Calculated properties

CdHgZnTe3 (P3m1), neutral Te vacancy (site 6 of 6), 36-atom cell, from the pure elements by HSE06 -> energy of formation 2.6 eV
ordered ZrPdAgIn0.5Al0.5 (#115), point defect V_Ag⁰, 32-atom cell, from the pure elements by PET-MAD-S 1.6 (machine-learned potential) -> energy of formation -0.2 eV
MgAuSe2O6 (#2), point defect O_i⁰, 30-atom cell, from the pure elements by GGA-PBEsol (remark: doubtful: it relaxed to a cell whose proportions differ from the given one's by over 8%) -> energy of formation -0.4 eV
Cd5ZnSe5Te (P3), neutral Te-on-Cd antisite (site 3 of 3), 36-atom cell, from the pure elements by r2SCAN+rVV10 -> energy of formation 3.1 eV
Ga3As2Sb (R3), neutral Sb interstitial, 24-atom cell, from the pure elements by r²SCAN -> energy of formation 3.7 eV
Cu3VS2Te2 (#35), neutral vanadium-on-tellurium antisite, 32-atom cell, from the pure elements by SevenNet-0 (machine-learned potential) -> energy of formation 3.7 eV
NbRu3Al2 (#123), point defect V_Al⁰, 24-atom cell, from the pure elements by r²SCAN -> energy of formation 4.5 eV
lead titanium oxide (PbTiO3) (#11), point defect V_O⁰ (1-fold site), 30-atom cell, from the pure elements by MACE-MPA-0 (machine-learned potential) -> energy of formation 4.8 eV